DFT results

* NaPrMn₂Se₄ (sodium praseodymium manganese selenide) (space group Imma, No. 74): r2SCAN E_f -1.37 eV atom⁻¹